compound; system; theory; remark; result
hydrogen interstitial near the heterointerface of an amorphous HfO2 film on amorphous SiO2; 0.4 Å from interface 2 in a-SiO2, bonded to 1 O for q = +1 and to 1 Si for q = -1; TASK; "one site in one model; a metastable level in HSE06; the H stays a proton, with its electrons on the stack's own atoms; not converged with the cell's size; its depth differs with its charge; the same calculation in HSE06 missed its lab check"; thermodynamic transition level ε(0/-1) relative to the valence band maximum of amorphous HfO2 1.37 eV
an O vacancy near the interface of amorphous HfO2 on amorphous Al2O3; 1.7 Å into the amorphous HfO2 from interface 2, at a site bonded to 1 Al + 2 Hf; HSE; "one site in one model; the glass itself may hold the carrier; not converged with the cell's size; this method missed its lab check"; "thermodynamic transition level ε(0/-1) relative to the valence band maximum of amorphous HfO2 4.85 eV; CTL (0/-1) depth below the a-HfO2 CBM 0.71 eV; thermodynamic transition level ε(0/-1) relative to the valence band maximum of amorphous Al2O3 4.60 eV; CTL (0/-1) depth below the a-Al2O3 CBM 0.84 eV"